{"compound": "TiTaSe4", "space_group": "C2/m", "method": "rev-vdW-DF2", "volume [Å³ per atom]": 21.7}
{"compound": "HfZr2Pt2NiAl3", "space_group": "Cm", "method": "SevenNet-l3i5 (machine-learned potential)", "remark": "doubtful: the cells may differ in a second way, such as a distortion that only some of them made, so their differences needn't come from the stated change", "energy relative to the Amm2 order [meV/atom]": -7.103}
{"compound": "Ag2GeS3", "space_group": "Cc", "method": "r2SCAN meta-GGA", "remark": "doubtful: it includes the strain energy of another functional's geometry", "energy relative to the Imm2 order [meV/atom]": -20.91}
{"compound": "ZrY3As4", "space_group": "Cmmm", "method": "r2SCAN meta-GGA", "bulk modulus [GPa]": 92}
{"compound": "CCl3F3Si", "space_group": "C2/m", "system": "+1.6% uniaxial strain along [100]", "method": "r2SCAN0", "computed band gap [eV]": 9.00}
{"compound": "TlLaS2", "space_group": "Imma", "method": "DSH", "computed band gap [eV]": 0.67}
{"compound": "Sr2CN2F2", "space_group": "P-3m1", "method": "RPA@r2SCAN", "formation energy [eV per atom]": -2.29}
{"compound": "NiCu3Ti2", "space_group": "Cmmm", "system": "lattice fixed to that of Ti2Cu3Al", "method": "optB88-vdW", "computed band gap [eV]": 0.00}
{"compound": "GaTa2C MAX phase", "space_group": "P6_3/mmc", "method": "GGA-PBEsol", "density of states within about 0.2 eV of the Fermi level [states/eV per atom]": 0.376}
{"compound": "HfFeCd4", "space_group": "F-43m", "method": "GGA-PBEsol", "remark": "not the ground state; doubtful: the run may have ended in a false, metastable or unconverged electronic or spin state", "computed smallest direct gap [eV]": 0.433}
{"compound": "PtPd15", "space_group": "P-6m2", "method": "HSE06 hybrid DFT", "density of states within about 0.4 eV of the Fermi level [states/eV per atom]": 1.394}
{"compound": "Ga2HgNiSr", "space_group": "P4/mmm", "method": "r2SCAN meta-GGA", "reflectance at 589 nm [%]": 58.48, "refractive index at 589 nm": 2.555, "extinction coefficient at 589 nm": 3.461, "refractive index at 193 nm": 0.954, "extinction coefficient at 193 nm": 1.724}
{"compound": "CoHfGe", "space_group": "Pnma", "system": "+2.4% biaxial (001) strain at constant perpendicular cell length", "method": "r2SCAN meta-GGA", "remark": "doubtful: the average over energy may be far from the value at the Fermi level itself, and can even change the other way", "density of states within about 0.4 eV of the Fermi level [states/eV per atom]": 0.668}
{"compound": "SnPb3SSe3", "space_group": "Cm", "method": "MACE-MPA-0 (machine-learned potential)", "remark": "without LO-TO splitting", "highest zone-center phonon [cm⁻¹]": 174}
{"compound": "Ag2CaS2", "space_group": "P-3m1", "system": "at 10 GPa", "method": "evGW@r2SCAN", "onset of strong absorption (10 per μm) [eV]": 3.932, "reflectance at 589 nm [%]": 20.64, "refractive index at 589 nm": 2.666, "extinction coefficient at 589 nm": 0.001, "refractive index at 193 nm": 2.653, "extinction coefficient at 193 nm": 1.669}
{"compound": "BaTa7O9", "space_group": "P4/mmm", "method": "HSEsol", "bulk modulus [GPa]": 253}
{"compound": "RhIr3Nb4", "space_group": "Pmmm", "method": "r2SCAN meta-GGA", "density of states within about 0.2 eV of the Fermi level [states/eV per atom]": 0.782}
{"compound": "NiBa4", "space_group": "Fdd2", "system": "biaxially strained by +1% in the (001) plane", "method": "GGA-PBEsol", "density of states within about 0.2 eV of the Fermi level [states/eV per atom]": 0.861, "energy relative to the unstrained cell [meV/atom]": 0.649, "mean in-plane stress, positive in tension [GPa]": 0.253}
{"compound": "TaKO3", "space_group": "Fd-3m", "method": "r2SCAN meta-GGA", "hole mass (harmonic mean over directions) [m_e]": 1.363}
{"compound": "antiperovskite SnSr3O", "space_group": "Pm-3m", "method": "optB88-vdW", "volume [Å³ per atom]": 27.2}
{"compound": "GaBr2I", "space_group": "C2/m", "method": "HLE16", "electron effective mass [electron masses]": 3.10}
{"compound": "Kr", "space_group": "Fm-3m", "system": "biaxially strained by +1% in the (111) plane", "method": "SCAN", "remark": "doubtful", "hole mass (harmonic mean over directions) [m_e]": 3.009}
{"compound": "Ir2Bi2O7", "space_group": "Fd-3m", "method": "MACE-MPA-0 (machine-learned potential)", "volume [Å³ per atom]": 12.9}
{"compound": "Co13Ir3", "space_group": "Cmm2", "method": "MACE-MPA-0 (machine-learned potential)", "formation energy [eV per atom]": 0.03}
{"compound": "laitakarite (Bi4Se3)", "space_group": "R-3m", "system": "[11-20] axis strained uniaxially by +2.4%", "method": "HSE06+D3(BJ)", "energy relative to the unstrained cell [meV/atom]": 3.016, "uniaxial stress, positive in tension [GPa]": 1.407}
{"compound": "GeSe2", "space_group": "I-42d", "method": "HSE06 hybrid DFT", "computed smallest direct gap [eV]": 2.805, "experiment": "GeSe2 (P21/c): band gap 2.5 eV (crystalline)"}
{"compound": "MgMnCu4Zn2", "space_group": "P4/mmm", "system": "+3% biaxial strain in the (100) plane", "method": "PBEsol+DMFT", "largest lasting moment of a d shell in the paramagnet [μB]": 3.405, "largest instantaneous moment of a d shell [μB]": 3.545}
{"compound": "SnO2", "space_group": "Fd-3m", "method": "HSE06 hybrid DFT", "computed band gap [eV]": 3.62, "experiment": "SnO2 (rutile, P42/mnm): band gap 3.5 eV"}
{"compound": "CS2", "space_group": "Pa-3", "system": "at 2 GPa", "method": "PET-OMat-S+D3(BJ) (machine-learned potential)", "enthalpy relative to the P42/mnm structure [meV/atom]": -7.33}
{"compound": "CuIrRuNb", "space_group": "Pmmm", "method": "vdW-DF", "formation energy [eV per atom]": -0.24}
{"compound": "YInOSe2", "space_group": "P4/nmm", "method": "GGA-PBEsol", "remark": "doubtful", "hole mass (harmonic mean over directions) [m_e]": 0.440}
{"compound": "In3MgBa", "space_group": "I-4m2", "system": "[100] axis strained uniaxially by -0.75%", "method": "BEEF-vdW", "density of states within about 0.2 eV of the Fermi level [states/eV per atom]": 0.334, "energy relative to the unstrained cell [meV/atom]": 0.287, "uniaxial stress, positive in tension [GPa]": -0.356}